First-principles data

formula & space group & system & lab value & functional & result \\
\hline
MgCd$_{2}$S$_{3}$ & P3m1 & under biaxial strain of -1% in the (0001) plane & - & DFT (r2SCAN) & lowest optical phonon frequency at Γ (imaginary shown as negative) 27.50 1/cm; average high-frequency dielectric constant 4.802; mean long-wavelength refractive index 2.191 \\
Hg$_{7}$S$_{4}$Se$_{3}$ & R3m & - & - & PET-OMat-S (machine-learned potential) & lowest optical phonon frequency at Γ (imaginary shown as negative) 15.07 1/cm \\
Sr$_{2}$NbO$_{4}$ & I4/mmm & +2% axial strain in the [110] direction & - & vdW-DF-cx & lowest optical phonon frequency at Γ (imaginary shown as negative) 88.79 1/cm \\
Mg4ZnS3Se2 & R3m & +0.5% biaxial strain in the (0001) plane & - & DFT (r2SCAN) & lowest optical phonon frequency at Γ (imaginary shown as negative) 38.10 1/cm; average high-frequency dielectric constant 4.319; mean long-wavelength refractive index 2.078; optical anisotropy Δn (n$_{e}$ − n$_{o}$) -0.045 \\
Ge2N2O & Cmc21 & +3% uniaxial strain along [010], other dimensions held & Ge2N2O (phase not stated): refractive index = 1.8 (film, GeO2 layer nitrided by long ammonia anneal) & DFT (r2SCAN) & lowest optical phonon frequency at Γ (imaginary shown as negative) 143.5 1/cm; average high-frequency dielectric constant 3.832; mean long-wavelength refractive index 1.958 \\
CrGe$_{2}$ & I4/mmm & in the CrSi$_{2}$ lattice & - & SevenNet-0 (machine-learned potential) & lowest optical phonon frequency at Γ (imaginary shown as negative) 206.0 1/cm \\
Au$_{2}$SbAsS$_{4}$ & P1 & under biaxial strain of -2% in the (010) plane & - & DFT (r2SCAN) & lowest optical phonon frequency at Γ (imaginary shown as negative) 36.00 1/cm; average high-frequency dielectric constant 8.290; mean long-wavelength refractive index 2.879 \\
FeCo2PdN & P4/mmm & +1.12% shear strain between [110] and [001] & - & hybrid DFT (HSE06) & lowest optical phonon frequency at Γ (imaginary shown as negative) 153.7 1/cm \\